{"formula": "Hg2Zn3S3Se2", "sg": "R3m, no. 160", "case": "I_Se (site 1 of 2), substituted fraction x = 1/8", "xc": "r2SCAN+SOC", "computed gap between filled and empty levels [eV]": 0.000}
{"formula": "cubic AlN", "sg": "F-43m, no. 216", "case": "Co_Al, doped with 12.5% cobalt", "xc": "DD-RSH-CAM", "computed gap between filled and empty levels [eV]": 0.000, "net spin moment of the cell [μB]": 2.001, "largest spin moment on one atom [μB]": 2.525}
{"formula": "Al6C3N2", "sg": "R-3m, no. 166", "case": "Ti_Al (next to 1 N), substituted fraction x = 1/24", "xc": "r2SCAN0", "remark": "doubtful: a hybrid seldom loses a moment, so this one has probably kept a false state from its start", "computed gap between filled and empty levels [eV]": 0.000, "net spin moment of the cell [μB]": 0.000, "largest spin moment on one atom [μB]": 0.000}
{"formula": "CdIn4P4S", "sg": "R3m", "case": "Ge substituting for In (site 4 of 4), 1 in 16", "xc": "DFT-LDA", "computed gap between filled and empty levels [eV]": 0.000}
{"formula": "orthorhombic Cu3AsS4", "xc": "HSE06 hybrid DFT", "computed gap between filled and empty levels [eV]": 1.296}
{"formula": "MnTe2S6", "sg": "C2/m, no. 12", "case": "neutral Mn_Te, periodic cell with 27 atoms", "xc": "HSE06 hybrid DFT", "computed gap between filled and empty levels [eV]": 0.177, "net spin moment of the cell [μB]": 12, "largest spin moment on one atom [μB]": 3.574}
{"formula": "tetragonal WO3", "sg": "P4/ncc, no. 130", "case": "Rh_W, doped with 12.5% rhodium", "xc": "r2SCAN meta-GGA", "remark": "doubtful: the moment doesn't fit the electron count, so bands are partly filled on this k-mesh", "computed gap between filled and empty levels [eV]": 0.000}
{"formula": "delafossite AgInO2", "case": "W_Ag, substituted fraction x = 1/7", "xc": "r2SCAN meta-GGA", "remark": "doubtful: the moment doesn't fit the electron count, so bands are partly filled on this k-mesh", "computed gap between filled and empty levels [eV]": 0.000}
{"formula": "wurtzite InAs", "xc": "r2SCAN+D3(BJ)", "computed gap between filled and empty levels [eV]": 0.139}
{"formula": "cubic Hf3N4", "case": "Mo_Hf, substituted fraction x = 1/12", "xc": "TPSSh", "computed gap between filled and empty levels [eV]": 0.488}
{"formula": "Cd7Se5Te2", "sg": "R3m, no. 160", "case": "In_Cd (site 7 of 7), substituted fraction x = 1/21", "xc": "r2SCAN meta-GGA", "remark": "doubtful: the moment doesn't fit the electron count, so bands are partly filled on this k-mesh", "computed gap between filled and empty levels [eV]": 0.000}
{"formula": "KAg2SbSe4", "sg": "I-42m", "case": "neutral Se vacancy, 32-atom cell", "xc": "CAM-B3LYP", "computed gap between filled and empty levels [eV]": 3.571}
{"formula": "layered hexagonal MgMoN2", "case": "Ir_Mo, substituted fraction x = 1/8", "xc": "HSE06 hybrid DFT", "computed gap between filled and empty levels [eV]": 0.000}
{"formula": "BaLa2FeS5", "sg": "I4/mcm, no. 140", "xc": "HSE06 hybrid DFT", "computed gap between filled and empty levels [eV]": 1.387, "largest spin moment on one atom [μB]": 3.406}
{"formula": "TiBr2", "sg": "C2/m, no. 12", "xc": "HSE06+D3(BJ)", "computed gap between filled and empty levels [eV]": 0.678}
{"formula": "In5GaP5Sb", "sg": "Pmm2, no. 25", "case": "neutral V_P (site 4 of 5), periodic cell with 24 atoms", "xc": "DFT-LDA", "computed gap between filled and empty levels [eV]": 0.000}